First-principles data

At the hybrid DFT (HSE06) level, In vacancy decorated with 3 H atoms near the amorphous HfO2/amorphous In2O3 interface (depth in a-In2O3 = 3.0 Å, relative to interface 1) (remark: one site in one model; a metastable level; the glass itself may hold the carrier; includes a wider rearrangement of the stack; this method missed its lab check) shows a transition level above valence band of amorphous In2O3 (+4/+3) of 0.72 eV.

At the rev-vdW-DF2//r2SCAN+rVV10 level, BCl3 adsorbed on fluorinated α-Al2O3(0001), with 5.1 terminal F and 5.1 bridging F per nm² (coverage 0.73 per nm², intact) (remark: not checked against measurements; at best metastable, as a reacted form is lower in r2SCAN+rVV10) shows an adsorption energy (negative if bound) of -0.33 eV.

According to PBEsol on r2SCAN+rVV10 geometries, perovskite-type SrZrO3 in which cerium replaces 1 of the zirconium atoms in 8 formula units (P-1, stress-free, axes a_pc ≤ b_pc ≤ c_pc) (remark: this method missed its lab check) has an optical permittivity along a of 4.73, an optical permittivity along b of 4.77 and an optical permittivity along c of 4.77.

According to r2SCAN+rVV10, polar orthorhombic (Pca21) ZrO2 with Si on 3.12% of the cation sites and Ce on 3.12% of the cation sites (stress-free, one quasi-random Zr30SiCeO64 cell, single domain, axis 1 the long one and 3 along the polarization as counted from fluorite) (remark: not checked against measurements) has an elastic constant C44 of 61 GPa, an elastic constant C55 of 72 GPa and an elastic constant C66 of 92 GPa.

At the r2SCAN ΔSCF on r2SCAN+rVV10 geometries level, a surface Hf atom (bonded to 5 O, and to O of the adsorbate; 1.2 Å below the adsorbate-free surface's top heavy atom) beside reacted O3 (split into HO2 (with H from the slab, on Hf) and H2NO (with NH2 from the slab, with no bond to the surface)) on aminated monoclinic HfO2(001) with 3.8 × 10¹⁴ cm⁻² bridging NH2 and 3.8 × 10¹⁴ cm⁻² bridging OH (adsorbed at a surface density of 0.95 × 10¹⁴ per cm²) (remark: its lab check passed, but had no case like this; the surface is metastable, as it has a lower form; its calibration, in a metal, may not carry over; other products may be lower; less sure for a transition metal in a compound) shows a core-level Hf 4f7/2 binding energy (from the vacuum level of the adsorbate-free surface, calibrated to one measured line) of 20.66 eV.

At the binary-encounter-Bethe (BEB) theory on G0W0 levels//ωB97X-D3(BJ) level, gaseous Si(OMe)3(OCH2CF3) (name: trimethoxy(2,2,2-trifluoroethoxy)silane) (remark: not checked against measurements) shows a total electron-impact ionization cross section at 100 eV of 25.2 Å², a total electron-impact ionization cross section at 200 eV of 21.5 Å², a total electron-impact ionization cross section at 500 eV of 13.4 Å² and a total electron-impact ionization cross section at 1000 eV of 8.29 Å².

According to RPBE//r2SCAN+rVV10, the reaction GeCl3* + H* → GeCl2* + HCl(g) (elimination from an adsorbed fragment; the group's Cl leaves with the other site's H) at neighbouring atoms of two dimers in one row (Ge-GeCl3 and Ge-H) on otherwise hydrogen-covered, 2×1-reconstructed (001) surface of silicon (2.36 nm² surface cell) (remark: not checked against measurements; the path's product lies well above the lowest) has a reaction energy (to the separated products) of 1.73 eV, a reaction energy (to the adsorbed products, before desorption) of 1.93 eV and a desorption energy of the gaseous product of -0.19 eV.

According to r2SCAN+rVV10, the band of the symmetric N-C stretch of CH3 bonded to N (4 modes per cell) at the reacting site after the step Hf(NMe2)4 → Hf(NMe2)3* + NMe2* on bare Ru(0001) (1.0 nm² cell) (remark: such values missed their lab check in r2SCAN+rVV10; the product may have lower forms) has a harmonic wavenumber (intensity-weighted mean) of 957 cm-1 and a harmonic wavenumber with D in place of H of 831 cm-1.

According to a collision-limit estimate on r2SCAN-D4//PBE0-D3(BJ), the gas-phase reaction BF3(py) → BF3 + pyridine (py: pyridine) (remark: not checked against measurements) has a log10 of an upper bound on the high-pressure rate constant in s⁻¹ (200 °C) of 6.8, a log10 of an upper bound on the high-pressure rate constant in s⁻¹ (300 °C) of 8.8 and a log10 of an upper bound on the high-pressure rate constant in s⁻¹ (400 °C) of 10.1.

At the hybrid DFT (HSE06) level, a nearest-neighbor Ag_Zn–Mg_Zn pair in zinc(II) oxide (charge 0, spin 1/2, about C1 symmetry, nucleus: O with 1 Mg at 1.92 Å, 2 Zn at 1.97 to 1.99 Å and 1 Ag at 2.09 Å, 2.09 Å from the atom with the most spin) shows a principal ¹⁷O hyperfine value (smallest in size) of 3.15 MHz, a principal ¹⁷O hyperfine value (middle in size) of 3.81 MHz, a principal ¹⁷O hyperfine value (largest in size) of -69.0 MHz and a core-polarization part of the isotropic ¹⁷O hyperfine coupling of 20.2 MHz.

According to DFT-PBEsol, antipolar orthorhombic (Pbca) ZrO2 with Al on 12.5% of the cation sites and compensating vacancies on 3.12% of the O sites, with the dopants clustered on neighbouring sites (Zr28Al4O62 periodic cell, no epitaxial constraint, relaxed lattice) (remark: not checked against measurements) has a shortest edge of the pseudocubic cell of 4.979 Å, a middle edge of the pseudocubic cell of 5.006 Å and a longest edge of the pseudocubic cell of 5.212 Å.

According to harmonic transition-state theory on rev-vdW-DF2, SiH(CH3)3* dissociation to Si(CH3)3* + H* on Cl/Mo(110) with 8.0 Cl atoms/nm² (1.12 nm² surface supercell) (remark: this method missed its lab check on clean surfaces' barriers; the layer rearranges into a higher form than its reference, and a lower one may exist; may be too fast, as any rise to the separated fragments isn't counted) has a log10 of the forward rate constant in s⁻¹ (200 °C) of 4.9, a log10 of the forward rate constant in s⁻¹ (300 °C) of 6.1, a log10 of the forward rate constant in s⁻¹ (400 °C) of 6.9 and a log10 of the reaction probability per collision from the gas (300 °C, if the layer doesn't block it) of -6.9.

According to DFT (r2SCAN), a pair made of a carbon antisite on the silicon site and vanadium at the silicon position in 4H-silicon carbide (4H polytype, charge +1, Cs symmetry, local vibrational mode: the highest of 6 found about its light atoms, mostly of atoms other than the defect's C, in a phonon gap) (remark: the defect has a further local mode, which wasn't calculated) has a share of the mode's kinetic energy (on a C 1.68 Å from the defect's C) of 0.14, a share of the mode's kinetic energy (on a C 1.67 Å from the defect's C) of 0.12, a share of the mode's kinetic energy (on a C 1.66 Å from the defect's C) of 0.10 and a share of the mode's kinetic energy (on a nearby C) of 0.07.

At the PBEsol on HSE06 geometries level, a Rh_i center in silicon (charge state +1, S = 1, approximately T_d symmetry) (remark: not a gapped ground state in this method) shows a net spin on all the Rh atoms of 0.39 electrons and a net spin on all the Si atoms of 1.61 electrons.

According to DFT (LDA), wurtzite ZnO doped with 25% Ca on the cation sites ((0001) film, -2% biaxial strain, one Zn36Ca12O48 SQS, single-domain) (remark: not checked against measurements) has a piezoelectric constant e33 of 1.39 C/m², a piezoelectric constant e31 of -0.69 C/m², a piezoelectric constant e15 of -0.57 C/m² and a piezoelectric constant e31,f of a clamped film of -1.55 C/m².

According to DFT (r2SCAN), an O atom (bonded to 3 In and 1 Ga; 3.33 Å from the defect) at an O vacancy holding two H (charge 0; as two H on metals; the missing O was bonded to 1 In and 2 Ga; nearest metals Ga at 2.0 Å, Ga at 2.1 Å, In at 2.4 Å, In at 2.9 Å and Ga at 3.6 Å) in amorphous In-Ga-O with In:Ga = 2:1 (remark: such values missed their lab check; a learned potential made the glass; the sign means little, as η is near 1) has a quadrupole coupling C_Q of ¹⁷O of 2.86 MHz and a field-gradient asymmetry η of 0.98.